{"formula": "a-SiO2 (4.1 OH/nm²)", "case": "W(CO)6 adsorbed on a full inhibitor layer of (dimethylamino)trimethylsilane (bound by SiMe3(NMe2) + H* → SiC3H9* + C2H7N; 2.8 per nm²), surface cell area 1.45 nm², p = 10 Pa", "xc": "transition-state theory on HSE06-D3(BJ)//r2SCAN+rVV10", "remark": "not checked against measurements; one patch of a glass that a learned potential made; the slab has a lower form; with estimated vibrations", "log10 of the equilibrium site occupancy (fraction of sites) by the intact molecule at 250 °C, neglecting reactions": -7.4}